crystal & symmetry & case & method & WF [eV] \\
\hline
Y$_{3}$ScAl$_{4}$ & P4/mmm & (110) surface, 9.9 Å slab & AM05 & 2.72 \\
Ba$_{3}$SrCa$_{2}$ & P4/mmm & (110) surface, 13.2 Å slab & HSE06 & 2.34 \\
Sc$_{4}$Pt$_{2}$CuZn & R-3m & (11-20) surface, 4.6 Å slab & r2SCAN & 3.57 \\
ZrNiSi & Imm2 & (100) surface, 5.9 Å slab & LDA & 4.44 \\
Hf$_{2}$NbCN$_{2}$ & I4mm & (100) surface, 9.5 Å slab & HSE06 & 3.20 \\
Fe$_{2}$CoNi & Pmmm & (110) surface, 4.0 Å slab & vdW-DF2 & 4.73 \\
Y3NiCu2Al3 & P-62m & (10-10) surface, 18.0 Å film & LDA & 2.64 \\
Zr$_{4}$FeAg & - & (110) slab, about 9 Å thick, with titanium in place of the outermost zirconium & r2SCAN & 3.32 \\